Simulation summary

a Si dangling bond (backed by three O) near the interface of SiO2 on Si0.75Ge0.25(001) strained to Si, 3.6 Å into the amorphous SiO2 from interface 2, total charge 0, reaction: Si• + HF → Si-F + H
functional: LC-ωPBE + transition-state theory with a kT/h prefactor
remark: one path at one site in one model; the released atom ends up bonded, not free; not checked against measurements
order of magnitude, log10(k/s⁻¹), of the forward rate with zero-point vibrational energy correction at 125 °C: 1.6
order of magnitude, log10(k/s⁻¹), of the forward rate with zero-point vibrational energy correction at 400 °C: 6.4

defect-free O site near the all-amorphous interface of Al2O3 on In3GaZn2O8, 0.4 Å into the amorphous Al2O3 from interface 2, total charge +1, reaction: O-H → H on another O, sought towards the channel's middle
functional: r2SCAN + transition-state theory with a kT/h prefactor
remark: one path at one site in one model; not checked against measurements
order of magnitude, log10(k/s⁻¹), of the forward rate with zero-point vibrational energy correction at 125 °C: 8.5
order of magnitude, log10(k/s⁻¹), of the forward rate with zero-point vibrational energy correction at 400 °C: 10.5
zero-point-corrected log10 of the reverse reaction rate in s⁻¹ at 125 °C: 1.1
zero-point-corrected log10 of the reverse reaction rate in s⁻¹ at 400 °C: 6.1

Si dangling bond backed by two C and one N near the nitrided SiO2/4H-SiC(11-20) interface, 0.6 Å into the 4H-SiC from interface 1, total charge 0, reaction: Si• + H2O → Si-OH + H
functional: LC-ωPBE + transition-state theory with a kT/h prefactor
remark: one path at one site in one model; an end point may not be fully relaxed; more than one step, with one saddle converged; not checked against measurements
order of magnitude, log10(k/s⁻¹), of the forward rate with zero-point vibrational energy correction at 125 °C: 3.7
order of magnitude, log10(k/s⁻¹), of the forward rate with zero-point vibrational energy correction at 400 °C: 7.7
zero-point-corrected log10 of the reverse reaction rate in s⁻¹ at 125 °C: 0.7
zero-point-corrected log10 of the reverse reaction rate in s⁻¹ at 400 °C: 5.9

an O vacancy near the interface of amorphous HfO2 on amorphous SiO2, 0.8 Å into the amorphous SiO2 from interface 1, total charge +1, reaction: H in the O vacancy → the vacancy + H on a nearby anion
functional: HSE06 + transition-state theory with a kT/h prefactor
remark: one path at one site in one model; not checked against measurements
order of magnitude, log10(k/s⁻¹), of the forward rate with zero-point vibrational energy correction at 125 °C: 0.0
order of magnitude, log10(k/s⁻¹), of the forward rate with zero-point vibrational energy correction at 400 °C: 5.5
zero-point-corrected log10 of the reverse reaction rate in s⁻¹ at 125 °C: -7.8
zero-point-corrected log10 of the reverse reaction rate in s⁻¹ at 400 °C: 0.9

oxygen vacancy (V_O) in the vicinity of the HfSiO4/Si(001) interface, 0.4 Å into the amorphous HfSiO4 from interface 1, the upper (001) face of Si against HfSiO4, total charge +1, reaction: H in the O vacancy → the vacancy + H on a nearby anion
functional: HSE06 + transition-state theory with a kT/h prefactor
remark: one path at one site in one model; not checked against measurements
order of magnitude, log10(k/s⁻¹), of the forward rate with zero-point vibrational energy correction at 125 °C: -10.3
order of magnitude, log10(k/s⁻¹), of the forward rate with zero-point vibrational energy correction at 400 °C: -0.6

O vacancy near the amorphous HfO2/amorphous In2O3 interface, 2.0 Å into the amorphous HfO2 from interface 1, total charge +1, reaction: H in the O vacancy → the vacancy + H on a nearby anion
functional: HSE06 + transition-state theory with a kT/h prefactor
remark: one path at one site in one model; not checked against measurements
order of magnitude, log10(k/s⁻¹), of the forward rate with zero-point vibrational energy correction at 125 °C: -5.7
order of magnitude, log10(k/s⁻¹), of the forward rate with zero-point vibrational energy correction at 400 °C: 2.1

O vacancy near the amorphous Al2O3/amorphous InGa3Zn2O8 interface, 2.6 Å into the amorphous InGa3Zn2O8 from interface 1, total charge 0, reaction: the O vacancy + H2 → 2 H on its cations
functional: r2SCAN+rVV10 + transition-state theory with a kT/h prefactor
remark: one path at one site in one model; not checked against measurements
order of magnitude, log10(k/s⁻¹), of the forward rate with zero-point vibrational energy correction at 125 °C: 0.9
order of magnitude, log10(k/s⁻¹), of the forward rate with zero-point vibrational energy correction at 400 °C: 6.1
zero-point-corrected log10 of the reverse reaction rate in s⁻¹ at 125 °C: -0.4
zero-point-corrected log10 of the reverse reaction rate in s⁻¹ at 400 °C: 5.3

an O vacancy near the interface of orthorhombic Hf0.5Zr0.5O2(100) on amorphous SiO2, 1.8 Å into the amorphous SiO2 from interface 1, total charge 0, reaction: Si-Si + H2 → Si-H + H-Si
functional: r2SCAN+rVV10 + transition-state theory with a kT/h prefactor
remark: one path at one site in one model; not checked against measurements
order of magnitude, log10(k/s⁻¹), of the forward rate with zero-point vibrational energy correction at 125 °C: -17.0
order of magnitude, log10(k/s⁻¹), of the forward rate with zero-point vibrational energy correction at 400 °C: -4.6